A surface N atom (bonded to 2 H and Al, and to B of the adsorbate; donating 2 H bonds to N; 0.1 Å above the adsorbate-free surface's top heavy atom) beside intact adsorbed BF3 on AlN(0001) with NH3 adsorbed on a quarter of the first-layer Al atoms and NH2 on all the others (coverage 1.00 per nm²) was studied in r2SCAN+rVV10 (remark: the slab has an unscreened polarization field), where its shortest bond length N-H equals 1.02 Å, its longest bond length N-H equals 1.06 Å, its bond length N-Al equals 1.95 Å, its bond length N-B (to the adsorbate) equals 1.61 Å and its shortest hydrogen-bond length from H to its acceptor (donated to N) equals 1.80 Å.
A surface N atom (bonded to 2 H and Si, and to Hf of the adsorbate; 0.1 Å above the adsorbate-free surface's top heavy atom) beside the adsorbed product of the step N-Hf(NMe2)3* + NH3 → N-Hf(NH2)(NMe2)2* + HNMe2 (earlier: Hf(NMe2)4 binds at N-H and loses NMe2 as HNMe2) on β-Si3N4(0001) surface with 6.0 NH2 and 6.0 NH groups per nm² (coverage 0.67 per nm²) was studied in r2SCAN+rVV10 (remark: the product may have lower forms), where its shortest bond length N-H equals 1.01 Å, its longest bond length N-H equals 1.02 Å, its bond length N-Si equals 1.76 Å and its bond length N-Hf (to the adsorbate) equals 2.55 Å.